formula, symmetry, case, theory, remark, result
elementary step SiFN(CH3)2* → N(CH3)2* + SiF* on CoSi2(110) with mixed Co/Si termination, -, -, harmonic transition-state theory on r²SCAN+rVV10//rev-vdW-DF2, the same calculation in rev-vdW-DF2 missed its lab check on barriers, "log10 of the backward rate constant in s⁻¹ (300 °C, per site at unit coverages) 1.0"
antimonselite (Sb2Se3), -, nickel at an interstitial site, r²SCAN+rVV10 with HSE06 band edges, a lower state may be missing, zero phonon line (electron capture at charge +1) 0.75 eV; relaxation energy (electron capture at charge +1) 0.18 eV; mean phonon energy (electron capture at charge +1) 20 meV; lower bound on the Huang Rhys factor (electron capture at charge +1) 9.4; classical barrier to nonradiative capture (electron capture at charge +1) 0.43 eV; emission width at 300 K (electron capture at charge +1) 0.24 eV
zinc-blende SiC, -, "tungsten dopant on a carbon site, q = +2, with off-site relaxation of the tungsten atom", PBEsol (partly with r²SCAN force constants) + T-matrix, "not checked against measurements; the defect's scattering is probably a little low; a charged defect's resonance can depend on the cell's size; from a small supercell, whose images affect the defect strongly", "lowest resonant phonon-scattering frequency (sharp or broad, from the scattering phase shifts) 3.5 THz"
amorphous HfO2 with 6.7 OH per nm², -, "reaction O-H* + Si2Cl6 → O-Si(SiCl3)Cl2* + HCl (first ligand exchange; SiCl3 = trichlorosilyl), 1.19 nm² cell", HSE06-D3(BJ)//r²SCAN+rVV10, not checked against measurements; one patch of a glass that a learned potential made; other bonds change too, "reaction energy (from the separated reactants to the separated products) -1.17 eV; reaction energy (from the separated reactants to the adsorbed products, before desorption) -1.35 eV; desorption energy of the gaseous product 0.18 eV"
the reaction RuH(PF3)* → RuH* + PF3* on Al/Ru-terminated RuAl(110), -, -, harmonic transition-state theory on RPBE//rev-vdW-DF2, a ligand is bound by another atom than usual; the saddle has no imaginary mode on a rigid slab, log10 of the forward rate constant in s⁻¹ (200 °C) 12.2; log10 of the forward rate constant in s⁻¹ (300 °C) 12.3; log10 of the forward rate constant in s⁻¹ (400 °C) 12.4
"hydroxylated (101) surface of α-cristobalite SiO2, 4.9 OH nm⁻², all single silanols", -, "reaction O-Cu(acac)* + HCOOH → O-Cu(O2CH)* + Hacac (co-reactant's ligand exchange; following O-H* + Cu(acac)2 → O-Cu(acac)* + Hacac; the grafted Cu is bonded to one O of the surface), 1.63 nm² simulation cell", rev-vdW-DF2//r²SCAN+rVV10, not checked against measurements, "adsorption energy before reaction (negative if bound) -0.88 eV; reaction energy (from the separated reactants to the separated products) 0.94 eV; reaction energy (from the separated reactants to the separated products, at the best site found) 0.57 eV; reaction energy (from the separated reactants to the adsorbed products, before desorption) 0.06 eV; desorption energy of the gaseous product 0.88 eV"
a-In–Ga–Zn–O with cation ratio In:Ga:Zn = 1:3:2, -, "Zn atom (bonded to 4 O; 2.43 Å from the defect) at interstitial H (charge -1; as a hydroxyl; nearest metals Ga at 2.3 Å, Zn at 2.4 Å, Zn at 2.7 Å, In at 2.8 Å and Ga at 2.8 Å)", LAK on r²SCAN geometries, "such values missed their lab check; a learned potential made the glass; metals trap two of the electrons, and in HSE06 such forms are almost never as stable as charge +1; includes a lasting rearrangement of the glass", quadrupole coupling C_Q of ⁶⁷Zn 40.5 MHz
amorphous Si3N4 with 4.3 NH2 and 4.3 NH per nm², -, "etch step (*N)3SiF + HF(g) + HF(g) → (*N)2SiF2 + *NH + HF(g) (HF breaking the Si-N back bond, with a second HF as the proton's relay), at the Si that starts bonded to F at 1.61, N at 1.74, N at 1.74 and N at 1.75 Å, whose 1.74 Å bond breaks, 1.16 nm² cell", rev-vdW-DF2//r²SCAN+rVV10, "not checked against measurements; a proton is already shared or passed in the adsorbed state; one patch of a glass that a learned potential made; one site of one small amorphous model; the surface is metastable, as it has a lower form", co-adsorption energy of both molecules before reaction (negative if bound) -1.75 eV
fluorinated α-Al2O3(0001) (15.3 bridging F/nm²), -, "surface Al atom (bonded to 2 F and 3 O, and to C of the adsorbate; 0.8 Å below the adsorbate-free surface's top heavy atom) beside reacted CH2 (turned into CH2F (with F from the slab, on Al)), surface coverage 0.73 nm⁻²", r²SCAN+rVV10, other products may be lower, shortest bond length Al-F 1.76 Å; longest bond length Al-F 1.79 Å; shortest bond length Al-O 1.93 Å; longest bond length Al-O 1.99 Å; bond length Al-C (to the adsorbate) 2.07 Å
"Si(100)-(2×1), with one H on each dimer atom", -, "one impact of a neutral 25 eV Kr atom, incident along the normal, aimed at a point 0.1 Å from the highest Si atom, on a line that passes 0.58 Å from H 1.4 Å above the top and 0.10 Å from Si at the top, slab at 0 K, depths below the host's highest atom, negative above it", r²SCAN molecular dynamics, "one trajectory, not a mean", kinetic energy of the projectile (at 48.9 fs) 9.22 eV; kinetic energy of the projectile (at 66.6 fs) 3.63 eV; kinetic energy of the projectile (at 148 fs) 1.14 eV; kinetic energy of the projectile (at 268.8 fs) 1.59 eV; kinetic energy of the projectile (at 322.9 fs) 2.65 eV; kinetic energy of the projectile (at 395.4 fs) 2.89 eV
In2O3 in the amorphous phase, -, "H atom (of a hydroxyl; nearest O at 1.022 and 1.58 Å; its O has In at 2.11 Å (which has 6 O), In at 2.24 Å (6 O), In at 2.40 Å (5 O)) at interstitial H (charge -1; as a hydroxyl; nearest metals In at 2.4 Å, In at 2.5 Å, In at 2.7 Å, In at 2.9 Å and In at 2.9 Å)", r2SCAN, "such values missed their lab check, which had only other elements; a learned potential made the glass; it may ionize in a larger cell; metals trap two of the electrons, and in HSE06 such forms are almost never as stable as charge +1; includes a lasting rearrangement of the glass", quadrupole coupling C_Q of ²H 0.146 MHz; field-gradient asymmetry η 0.14
"Y+Mo co-substituted Hf0.5Zr0.5O2 with the tetragonal P42/nmc structure (cation-site fractions: 12.5% Y, 6.25% Mo)", -, "stress-free, Hf13Zr13Y4Mo2O64 SQS supercell, one configuration", LDA, "not checked against measurements; the tetragonal cell is distorted, and is tetragonal only on average", calculated band gap (counting any defect levels) 2.29 eV
ordered Mg0.5Zn0.5Se, P-4m2, "yttrium dopant on a zinc site, ordered alloy", DD-RSH-CAM, a further charge may be stable; this method missed its lab check, lowest stable charge -1 e
reaction Ir(EtCp)(chd)* + H* → Ir(chd)* + EtCpH* on Ir(100), -, "EtCpH: 1-ethylcyclopentadiene, chd: 1,3-cyclohexadiene", harmonic transition-state theory on r²SCAN+rVV10//rev-vdW-DF2, "the same calculation in rev-vdW-DF2 missed its lab check on barriers; an adsorbed state has a lower form, perhaps behind a barrier; only an estimate, as no saddle converged", "log10 of the forward rate constant in s⁻¹ (200 °C, per site at unit coverages) 12.4; log10 of the forward rate constant in s⁻¹ (300 °C, per site at unit coverages) 12.3; log10 of the forward rate constant in s⁻¹ (400 °C, per site at unit coverages) 12.2"
hexagonal La2O3, -, "vacancy–germanium defect pair (V_La–Ge_La), charge -1, spin 1/2, about C1 symmetry, nucleus: O with 1 Ge at 1.76 Å and 3 La at 2.56 to 2.95 Å, 2.66 Å from the atom with the most spin", HSE06, this charge is never the stable one, isotropic ¹⁷O hyperfine coupling a -17.9 MHz; axial ¹⁷O hyperfine coupling b (A∥ = a + 2b) -14.0 MHz; quadrupole coupling eQVzz/h of ¹⁷O -5.70 MHz; field-gradient asymmetry η 0.39; net spin on the atom (in its Voronoi cell) 0.080 electrons; net s spin on the atom (in its PAW sphere) 0.003 electrons
TiN, Fm-3m, "beryllium diffusion by exchange with a vacancy, substitutional on the N site, paired with a N vacancy, chemical potentials limited by the elemental phases or spontaneous vacancy formation, competing compounds neglected", RPBE on r²SCAN geometries, the same calculation in r2SCAN missed its lab check; diffusion in real samples may be far faster, activation energy of diffusion with equilibrium vacancies (Ti-rich) 1.98 eV; activation energy of diffusion with equilibrium vacancies (N-rich) 3.74 eV
substitutional Ga on an Hf site near the amorphous HfO2/amorphous InGaZn4O7 interface, -, "0.4 Å from interface 2 in a-HfO2, coordinated by 7 O", r2SCAN, one site in one model; shallow levels aren't counted, stable charge with the Fermi level at the VBM of amorphous InGaZn4O7 1 e; stable charge with the Fermi level at the CBM of amorphous InGaZn4O7 -1 e
amorphous In-Ga-Zn oxide (In:Ga:Zn = 1:1:2), -, "Ga atom (bonded to 4 O; 3.18 Å from the defect) at interstitial H (charge +1; as a hydroxyl; nearest metals Zn at 2.3 Å, Zn at 2.4 Å, Ga at 2.8 Å, Zn at 3.1 Å and Ga at 3.2 Å)", HSE06 on r²SCAN geometries, such values missed their lab check; a learned potential made the glass, quadrupole coupling C_Q of ⁷¹Ga 20.9 MHz
hydroxylated monoclinic ZrO2(-111) surface (4.5 bridging OH/nm²), -, "surface O atom (bonded to 3 Zr, and to Zr of the adsorbate; 1.1 Å below the adsorbate-free surface's top heavy atom) beside the adsorbed product of the step O-H* + ZrBr4 → O-ZrBr3* + HBr, surface coverage 0.75 nm⁻²", r²SCAN+rVV10, the product may have lower forms, shortest bond length O-Zr 2.16 Å; longest bond length O-Zr 2.35 Å; bond length O-Zr (to the adsorbate) 2.12 Å
GaAs, -, "nitrogen–magnesium defect pair (N_As–Mg_Ga), charge -1, C3v symmetry, local vibrational mode: the 2nd highest of 3, mainly a stretch of Mg-N", r2SCAN, -, share of the mode's kinetic energy (on the defect's N) 0.84; share of the mode's kinetic energy (on the defect's Mg) 0.14; angle of the motion from a ⟨111⟩ direction (for the defect's N) 2 degrees
"aqueous conversion of [WO2(C7H4O3)(OH)(H2O)]⁻ (distorted octahedral, singlet, ligand bound by 1 carboxyl O and 1 phenolic O) to [WO2(C7H5O3)(OH)2]⁻ (trigonal bipyramidal, singlet, ligand bound by 1 carboxyl O, protonated at phenolic O)", -, "balanced by liquid water; ligand, in any protonation state: salicylate", PBE0-D3(BJ)/SMD//B3LYP-D4 with no outer waters, not checked against measurements, standard Gibbs energy change at 25 °C 1.2 kJ/mol
Zn(C2H5)2* dissociating to Zn(C2H5)* + C2H5* on Mo(110) carrying 2.3 preadsorbed (Cp) per square nanometre, -, periodic surface cell of 1.75 square nanometres, rev-vdW-DF2, this method missed its lab check on clean surfaces' barriers; no saddle was found on the path; the clean surface's cell may differ in width, "energy of the proposed path's top less that on the clean surface, both relative to the gas 0.23 eV"
Cu substituted for one N atom in the top plane of the N-terminated ε-TaN(10-11) surface, -, copper relaxes away from the ideal site, r²SCAN+rVV10 on rescaled rev-vdW-DF2 geometries, "the same calculation in rev-vdW-DF2 missed its lab check on pure metals; metastable, as the impurity lies lower away from the site", "substitution energy (Cu taken from solid Cu, N returned to gaseous NH3 minus 3/2 H2) 2.75 eV; segregation energy (from the like site 4.8 Å deep, negative if this site is favored) -4.24 eV"
individual Mg adatom at the Hf(0001) B-step with triangular microfacets, -, -, RPBE, the same calculation in r2SCAN+rVV10 missed its lab check on barriers; the program warned about an electronic state, "hopping barrier along the step's foot 0.284 eV; barrier for descending the step by a hop, from its upper edge 0.708 eV; Ehrlich-Schwoebel barrier by a hop (descent saddle less terrace saddle) 0.614 eV"
clean β-Ga2O3(010) surface, -, "etch step *Ga + *OH + HF(g) → *Ga-F + H2O(g) (HF turning OH into H2O; once the site has reacted with 1 HF), lateral cell size: 1.37 nm²", transition-state theory on HSE06-D3(BJ)//r²SCAN+rVV10, "not checked against measurements; the products lie above the transition state; the surface is metastable, as it has a lower form", "log10 of the rate of crossing the barrier in s⁻¹ (from the gas at 1 Torr, per free site, 250 °C) 4.4; log10 of the rate of crossing the barrier in s⁻¹ (from the gas at 1 Torr, per free site, 600 °C) 3.7"
RuAl(110)/Pca2_1-Hf0.5Zr0.5O2(001)/RuAl(110) heterostructure under short-circuit boundary conditions, -, "8 cation planes thick, ordered alloy, CsCl-type RuAl strained to fit the film, abrupt single-domain model, polarization counted from cubic fluorite, with 1/2 H added for each outermost cation at its top interface, polarized away from the top interface, at the interface that the polarization points away from", r²SCAN+rVV10, not checked against measurements, distance from the film's outermost cations to the electrode's first plane 2.76 Å; buckling of the electrode's first plane 0.37 Å; Bader charge of the nearer half of the electrode 5.28 e/nm²; mean Bader charge of the film's outermost H -0.42 e; mean Bader charge of the film's outermost O -1.39 e; greatest height of the film's H beyond its outermost cations 1.79 Å
CH3CCHCCH2* → CH2CCH* + CH3C* on the Al/Cu-terminated θ-CuAl2(101) surface, -, -, rev-vdW-DF2, the surface itself rearranges; a much lower path may exist, C-C distance in the transition state (breaking bond) 2.08 Å; magnitude of the transition state's imaginary frequency (rigid slab) 185 cm-1; net Bader charge on the adsorbate in the transition state -3.70 e; zero-point correction to the forward barrier -0.11 eV
Mg interstitial in a-TiB2, -, "starting positions at the largest voids, after relaxation, mean over sites", RPBE on r²SCAN geometries, the same calculation in r2SCAN missed its lab check; a learned potential made the glass; the glass settled further at some sites; other atoms move most in some hops; single hops understate the barrier to diffusion, barrier of the easiest single hop 3.86 eV
Ru(10-10) slab with a single Rh-for-Ru substitution at 4.6 Å depth, -, -, RPBE on rescaled rev-vdW-DF2 geometries, the same calculation in rev-vdW-DF2 missed its lab check on pure metals, "substitution energy (Rh taken from solid Rh, Ru returned to solid Ru) -0.05 eV"
Nb, Im-3m, "tensile loading in the [100] direction, uniaxial stress state", RPBE, past the first instability in r2SCAN, true tensile stress (at 5% tensile strain) 6.86 GPa
surface reaction of acac ligands with adsorbed CH3CH2OH to adsorbed Hacac and CH3CH2O on Cu(111), -, "Hacac: acetylacetone (enol), acac: acetylacetonate", harmonic transition-state theory on rev-vdW-DF2, this method missed its lab check on barriers, "log10 of the backward rate constant in s⁻¹ (300 °C, per site at unit coverages) 10.3"
ordered Mg0.75Cd0.25Te, P-43m, "phosphorus dopant on a cadmium site, ordered alloy, under the most favorable growth conditions for the defect, Δμ_P = -0.01 eV and Δμ_Cd = -0.94 eV relative to the elemental phases", r²SCAN+rVV10 with HSE06 band edges, not checked against measurements, formation energy with Fermi level in mid gap 2.19 eV